DFT results

Compound & Symmetry & Case & Functional & Result & measured \\
\hline
Sr₄Se₃S & Pm3̄m & neutral vacant S site, 32-atom cell, from the pure elements & revPBE+D3(BJ) & defect formation energy 5.40 eV & - \\
TiZr₂Hf₂N₅ & C2/m & neutral vacant N site (next to 2 Hf, 1 Ti and 3 Zr), 30-atom cell, from the pure elements & DFT-PBEsol & defect formation energy 3.52 eV & - \\
wurtzite magnesium monoxide (101̄0) & - & 8.6 Å film & DFT-PBEsol & surface energy 1.38 J/m² & MgO (Fm-3m): mean surface energy 1 J/m² (298 K, in vacuum or inert gas) \\
GeSi₂N₄ & P2₁/m & - & DFT-PBEsol & energy of formation -0.90 eV per atom & - \\
AgLi₃ (0001) & P6₃/mmc & 7.0 Å film & RPBE & work function 3.35 eV & - \\
ilmenite CdSnO3 & R-3 & - & DFT-PBEsol & volume 12.9 Å³ per atom & - \\
HfTiTe10 & Amm2 & sheet, 2 layers & PBE+D3(BJ) & mean distance to the nearest neighbour 2.862 Å; height between the outermost atoms 12.10 Å; mean spacing of the layers 7.077 Å & - \\
GeSiO₄ (010) & Cmmm & 6.2 Å film & DFT-PBE & ionization potential 7.95 eV & - \\
TiHfSi₂ (010) & P2₁/m & 3.7 Å film & DFT-PBEsol & density of states within about 0.2 eV of the Fermi level 0.743 states/eV per atom & - \\
Zn₂CdMgO₄ & P3m1 & neutral vacant O site (next to 3 Mg and 1 Zn), 32-atom cell & PBE0 & calculated widest gap near the Fermi level 1.942 eV; calculated gap between filled and empty levels 1.942 eV & - \\
Al₂GaTi₃ (001) & P2/m & 20.8 Å film & DFT-PBE & surface energy 1.72 J/m² & - \\
MoNbSSe₃ & P3m1 & substitutional In impurity at the Mo site (next to 6 Se), 1 in 6 & r²SCAN+rVV10 & lattice constant a 3.393 Å; lattice constant c 25.58 Å; mean distance from the doped site to its 6 nearest neighbours 2.753 Å; change in volume per atom 2.304 % & - \\
2H-SiC & P63mc & neutral Si vacancy, 48-atom cell, Si-rich & DFT-PBEsol & defect formation energy 8.28 eV & - \\
InSb₃SeTe₅ & Pm & - & PBE+D3(BJ) & calculated band gap 0.00 eV & - \\
Cd₂TeSe & P4̄m2 & - & DFT-r2SCAN & volume 31.9 Å³ per atom & - \\
CdZnSe2 & Cm & (010) surface, 8.3 Å film & PBE0@PBE & ionization potential 6.79 eV & - \\